First-principles data

Crystal, Symmetry, Functional, Result
NaIF4, I4/mcm, r2SCAN, quadrupole coupling size (I) 3891 MHz; highest NQR line (I) 1167 MHz; field gradient Vzz (F) 14.7 ×10²¹ V/m²; field gradient's asymmetry (F) 0.08
ordered Ba0.5Ca0.5Au2Sn, #166, r2SCAN, quadrupole coupling size (Ca) 0.633 MHz; highest NQR line (Ca) 0.136 MHz; field gradient Vzz (Sn) -2.08 ×10²¹ V/m²; field gradient's asymmetry (Sn) 0.00
NbAs (niobium monoarsenide), #109, r2SCAN, quadrupole coupling size (As) 20.1 MHz; highest NQR line (As) 10.2 MHz
intermetallic ScNi, #63, r2SCAN, quadrupole coupling size (Ni) 16.7 MHz; highest NQR line (Ni) 8.43 MHz
HfTi2Al, Cmcm, r2SCAN, quadrupole coupling size (Ti) 13.4 MHz; highest NQR line (Ti) 2.80 MHz; field gradient Vzz (Al) 0.08 ×10²¹ V/m²; field gradient's asymmetry (Al) 0.46; quadrupole coupling size (Al) 0.284 MHz; highest NQR line (Al) 0.082 MHz
NiCu2Ga8, C2/m, r2SCAN, quadrupole coupling size (Cu) 5.22 MHz; highest NQR line (Cu) 2.98 MHz
BaCuInF7, C2/c, r²SCAN+U, quadrupole coupling size (Cu) 94.1 MHz; highest NQR line (Cu) 47.9 MHz; field gradient Vzz (In) 13.9 ×10²¹ V/m²; field gradient's asymmetry (In) 0.69; quadrupole coupling size (In) 260 MHz; highest NQR line (In) 41.6 MHz
ordered Hf0.5Zr0.5Pd2In, #187, r2SCAN, quadrupole coupling size (Zr) 29.9 MHz; highest NQR line (Zr) 8.97 MHz; field gradient Vzz (In) 20.8 ×10²¹ V/m²; field gradient's asymmetry (In) 0.00; quadrupole coupling size (In) 389 MHz; highest NQR line (In) 64.8 MHz
intermetallic SrPdGa3, #107, r2SCAN, quadrupole coupling size (Pd) 30.1 MHz; highest NQR line (Pd) 9.03 MHz
LiMgAlF6 (lithium magnesium aluminum fluoride), #150, r2SCAN, quadrupole coupling size (Mg) 0.998 MHz; highest NQR line (Mg) 0.266 MHz
LaMgZn10, Pmmm, r2SCAN, quadrupole coupling size (Mg) 5.80 MHz; highest NQR line (Mg) 1.72 MHz
Mg2Pt3CuSi4 (magnesium platinum copper silicide), #115, r2SCAN, quadrupole coupling size (Cu) 9.84 MHz; highest NQR line (Cu) 4.92 MHz
CaLa2InO, P4/mmm, r²SCAN+rVV10, quadrupole coupling size (La) 41.1 MHz; highest NQR line (La) 8.77 MHz; field gradient Vzz (In) -2.58 ×10²¹ V/m²; field gradient's asymmetry (In) 0.00; quadrupole coupling size (In) 48.2 MHz; highest NQR line (In) 8.03 MHz
NbMoAl6, P4/mmm, r2SCAN, quadrupole coupling size (Mo) 4.32 MHz; highest NQR line (Mo) 1.18 MHz
Ba2MgAg3Bi4, P-4m2, r²SCAN+rVV10, quadrupole coupling size (Mg) 1.37 MHz; highest NQR line (Mg) 0.412 MHz
intermetallic Ca2MgPt3Zn4, #115, r2SCAN, quadrupole coupling size (Mg) 5.58 MHz; highest NQR line (Mg) 1.67 MHz